| formula | case | functional | remark | ⁶⁹Ga isotropic hyperfine coupling [MHz] | axial hyperfine coupling constant b of ⁶⁹Ga (with A∥ = a + 2b) [MHz] |
|---|---|---|---|---|---|
| GaN | vacancy on the nitrogen sublattice, charge 0, spin 1/2, about Cs symmetry, nucleus: Ga with 4 N at 1.94 to 1.95 Å, 3.2 Å from the atom with the most spin | r2SCAN on HSE06 geometries | the isotropic part lacks core polarization; in a test radical the isotropic part was over 25% off the all-electron value | 74.5 | 4.52 |
| monoclinic Ga2O3 | cobalt substitutional on gallium, charge +1, spin 1/2, on the Ga site with 6 O at a mean 2.00 Å, about Cs symmetry, nucleus: Ga with 6 O at 1.92 to 2.13 Å, 3.09 Å from the atom with the most spin, mean of 2 alike | DD-PBE0 on HSE06 geometries | the isotropic part lacks core polarization | 10.1 | 1.06 |